ordered NbS0.5Se0.5Te (P3m1), ordered, space group P3m1, 27% unlike pairs by HSE06+D3(BJ) (remark: doubtful: it includes the strain energy of another functional's geometry) -> energy relative to the P3m1 order with 8% unlike pairs 4.306 meV/atom
Mn5Ti4Y (P4/mmm) by PBEsol -> calculated band gap 0.0 eV
Al2La6O (Fm-3m) by r2SCAN -> formation energy -0.8 eV per atom
AlZrHf5As2 (Amm2) by vdW-DF-C09 (remark: doubtful: it includes the strain energy of another functional's geometry) -> formation energy -0.6 eV per atom